Computed values

compound & symmetry & system & theory & remark & result \\
\hline
GaB3N3As & P3m1 & - & r2SCAN meta-GGA & - & density of states within about 0.2 eV of the Fermi level 0.059 states/eV per atom \\
LuCoPO & #129 & (001)-plane biaxial strain: -1.5% & r²SCAN+rVV10 & - & density of states within about 0.2 eV of the Fermi level 0.235 states/eV per atom; spin polarisation near the Fermi level 39.39 %; largest spin moment on one atom 0.493 μB; energy relative to the unstrained cell 5.348 meV/atom; mean in-plane stress, positive in tension -4.215 GPa \\
Sc$_{3}$As$_{2}$S & #71 & -3% biaxial (100) strain at constant perpendicular cell length & DFT-LDA & doubtful: the average over energy may be far from the value at the Fermi level itself, and can even change the other way & density of states within about 0.2 eV of the Fermi level 0.278 states/eV per atom \\
Nb$_{2}$MoRh & #225 & - & HSE06 hybrid DFT & - & density of states within about 0.2 eV of the Fermi level 0.841 states/eV per atom; mean Fermi velocity 3.915 10⁵ m/s \\